In experiments on Al2TiO5 (orthorhombic, Cmcm), the density is 3.67 g/cm³ (298 K).
Task: estimate the DFT (r2SCAN) result for dialuminium titanium pentaoxide [P-1].
Answer: density 3.72 g/cm³, energy relative to competing phases 62 meV atom⁻¹ and energy of cohesion 6.51 eV per atom

Task: estimate the ensemble Monte Carlo (on r²SCAN's valleys corrected by HSE06, with an input set by hand) result for chalcopyrite BeSiAs2 [I-42d] (bands: hse06, direction: fastest, kelvin: 300, field: 100, length: 50, screening: 0.0192) (remark: with an input chosen by hand).
Answer: Monte Carlo electron mobility along the field 530 cm²/(V s)

Task: estimate the DFT (r2SCAN) result for HfCu₃ [Fm-3m].
Answer: formation energy from the elements -0.1 eV per atom

Task: estimate the r²SCAN+rVV10 with independent particles and HSE06's gap result for Lu₂ZnS₄ [Fd-3m].
Answer: spread in the absorption edge across light polarizations 0.00 eV, ion-clamped dielectric constant within the independent-particle approximation (IPA) 5.87, photovoltaic efficiency limit for an absorber thickness of 500 nm 10.8 % and α at λ = 589 nm 0.47 per μm

As measured, Ca2SnO4 (Pbam) has a band gap of 5.05 eV.
Q: What does hybrid DFT (HSE06) give for Ca2SnO4 [Pbca]?
A: The calculated min. direct gap is 4.79 eV.

Task: estimate the DFT (r2SCAN) result for the LiZnGa(10-12) surface [P6₃/mmc].
Answer: surface energy per unit area 0.7 J/m^2

Task: estimate the Boltzmann equation in PET-OMat, on a structure that the potential relaxed and DFT didn't result for BeVF₄ [Cmcm] (temperature: 300).
Answer: average lattice thermal conductivity at 300 K from the Boltzmann transport equation with a machine-learned potential 8.42 W m-1 K-1, largest eigenvalue of the κl tensor at 300 K (MLIP + BTE) 9.87 W m-1 K-1, lowest directional lattice thermal conductivity at 300 K from the Boltzmann transport equation with a machine-learning interatomic potential 7.03 W m-1 K-1, κL anisotropy (max/min) at 300 K from the phonon BTE with an ML potential 1.40, κL,avg (300 K, isotopically pure, BTE, MLIP) 8.42 W m-1 K-1 and average phonon broadening relative to mode frequency at 300 K from the BTE with a machine-learning force field 1.80 %

Task: estimate the r²SCAN+rVV10 result for Ge2Se3 [R-3m].
Answer: V/N 22 Å^3/atom

Task: estimate the HSE06+D3 result for NaAlGe₃ [Pnma].
Answer: formation energy from the elements -0.1 eV per atom

Task: estimate the DFT (r2SCAN) result for magnesium selenate [Cmcm].
Answer: CBM effective mass 0.52 m₀

Q: What does r²SCAN+rVV10 give for Pt₂SiS₆ [R-3]?
A: The V/N is 19 Å^3/atom.

Task: estimate the DFT (r2SCAN) result for Mg₃Zr₈N₁₁ [R-3m].
Answer: V/N 12 Å^3/atom

Q: What does DFT (r2SCAN) give for Y3O2Cl [P63/mmc]?
A: The bulk modulus K is 83 GPa.

Task: estimate the hybrid DFT (HSE06) result for Rb4Pt3S5 [Fmmm] (temperature: 300).
Answer: lattice thermal conductivity along the most conductive direction at 300 K from the Boltzmann transport equation with HSE06 1.59 W m-1 K-1, mean lattice contribution to the thermal conductivity at 300 K with all elements monoisotopic (Boltzmann equation, HSE06) 0.92 W m-1 K-1, 4ph share of the total scattering rate of heat-carrying phonons at 300 K (HSE06 phonon BTE) 16.0 %, thermal-conductivity-weighted median phonon mean free path at 300 K from HSE06 BTE calculations 6.5 nm, phonon thermal conductivity along a at 300 K from the BTE with HSE06 force constants 0.72 W m-1 K-1 and κ_lat along the b axis at 300 K from the phonon Boltzmann equation in HSE06 1.59 W m-1 K-1

Q: What does r²SCAN+rVV10 give for TlTbSe₂ [R-3m]?
A: The G is 27 GPa and the E is 68 GPa.

Q: What does r²SCAN+rVV10 give for PbSnSe₂ [P2₁/c] (temperature: 300)?
A: The lattice contribution to the c-axis thermal conductivity at 300 K from Boltzmann transport theory at the r2SCAN level is 1.31 W m-1 K-1.

Q: What does hybrid DFT (HSE06) give for Li₂ThP₂ [P-3m1]?
A: The calculated band gap Eg is 1.7 eV.

Task: estimate the r²SCAN+U result for CaCr₃O₄ [Pm-3n].
Answer: V/N 11 Å^3/atom

Q: What does DFT (r2SCAN) give for Na₄Ga₃Ge₃O₁₂Cl [P-43n]?
A: The formation energy from the elements is -2.0 eV per atom.

Task: estimate the DFT (r2SCAN) result for ScGaAs2 [Cmc21].
Answer: V/N 22 Å^3/atom

Q: What does HSE06+D3 give for CaZrS3 [Pnma]?
A: The calculated min. direct gap is 1.18 eV, the density is 3.67 g/cm³ and the energy relative to competing phases is 11 meV atom⁻¹.

Task: estimate the DFT (r2SCAN) result for Li₃BC₂ [Cm].
Answer: spectral width of the transparent region above the lowest plasmon frequency 0.54 eV, width of the hyperbolic energy window 2.13 eV, chroma C* 2, lightness L* 86, a* -1 and colour coordinate b* 2

Q: What does r²SCAN+rVV10 give for CdGe₇P₂ [I-4m2]?
A: The formation energy from the elements is 0.0 eV per atom.

Task: estimate the r²SCAN+rVV10 result for the (11-20) surface of V(OH)F [R3m].
Answer: VBM depth below vacuum 3.1 eV